Computed values

PBEsol+SOC gives magnetite (Fe3O4) [Fd-3m] a density of states N(E) averaged over approximately E<sub>F</sub> ± 0.4 eV of 1.092 states/eV per atom, a maximum spin magnetic moment on a single atom of 3.752 μB and a maximum magnitude of the site-projected orbital moment of 0.057 μB. Measurements on it find an ordered moment of 4 μB (powder, for Fe, 298 K, A (tetrahedral) site, room temperature uncertain). DFT (r2SCAN) predicts that a neutral In-on-Ag antisite (site 4 of 7) in Ag13In3 [Amm2] (32-atom cell) has a mean outward displacement of first-shell atoms from the defect site of 0.026 Å and a maximum host-atom displacement Δr<sub>max</sub> of 0.072 Å. DFT (LDA) gives the (11-20) surface plane of V<sub>4</sub>ZnAlC<sub>2</sub> (vanadium zinc aluminum carbide) [P-6m2] (film thickness 4.3 Å) a WF of 4.0 eV. hybrid DFT (HSE06) predicts that the (001) surface plane of BaAg<sub>2</sub>HfSe<sub>4</sub> (barium silver hafnium selenide) [I222] (film thickness 12.8 Å) has a calculated E<sub>g</sub> (direct) of 2.133 eV. vdW-DF-C09 predicts that neutral H at an interstitial site (H<sub>i</sub>) in SrCr<sub>2</sub>As<sub>2</sub> (strontium chromium arsenide) [I4/mmm] (cell size N<sub>atoms</sub> = 25) (remark: not the ground state) has a density of states N(E) averaged over approximately E<sub>F</sub> ± 0.4 eV of 0.696 states/eV per atom, a spin polarization near the Fermi level of -6.93 %, a cell spin magnetic moment of 23.78 μB and a maximum spin magnetic moment on a single atom of 2.536 μB. DFT (r2SCAN) gives Cu substituting for Rh in ZrRhAs [Pnma] (25% Cu) a density of states N(E) averaged over approximately E<sub>F</sub> ± 0.4 eV of 0.430 states/eV per atom. DFT (r2SCAN) predicts that the (100) surface of Y2Al3Si2 [C2/m] (14.9 Å film) has a surface energy γ of 1.3 J/m². r2SCAN+rVV10 predicts that a neutral vacant Th site (Va<sub>Th</sub>) in K<sub>2</sub>ThSnSe<sub>4</sub> (potassium thorium tin selenide) [P2/m] (32-atom simulation cell, with respect to the elemental phases) (remark: doubtful: it includes the strain energy of another functional's geometry) has a formation energy of 7.1 eV.